At the WC level, RuCo₄Si₁₀ (space group No. 12) (under 8 GPa) shows a mean atomic volume of 12.5 Å³ per atom.

At the PET-OMat-S (machine-learned potential) level, ZrSnSe4 (space group P-4m2) shows a mean atomic volume of 25.8 Å³ per atom.

According to MACE-MPA-0+D3(BJ) (machine-learned potential), B20 RuGe (space group No. 198) has a mean atomic volume of 14.2 Å³ per atom.

According to PET-OMAD-S (machine-learned potential), ordered Ge₀.₇₅Si₀.₂₅O₂ (space group No. 12) (under uniaxial strain of -1.6% in the [100] direction) has a mean atomic volume of 8.9 Å³ per atom.

According to MACE-MPA-0+D3(BJ) (machine-learned potential), MgZnO2 (space group P3m1) (P3m1 order with 50% unlike pairs) has a mean atomic volume of 12.0 Å³ per atom.

According to PET-OMAD-S (machine-learned potential), ordered PbGe₀.₅Si₂.₅ (space group No. 8) has a mean atomic volume of 24.6 Å³ per atom.

According to PBEsol, CuPt-ordered In₀.₅Ga₀.₅Sb (space group No. 160) (under 4 GPa) has a mean atomic volume of 29.4 Å³ per atom.

At the SevenNet-l3i5 (machine-learned potential) level, GaAlO₃ (space group No. 161) (under uniaxial strain of +3% in the [0001] direction) shows a mean atomic volume of 9.6 Å³ per atom.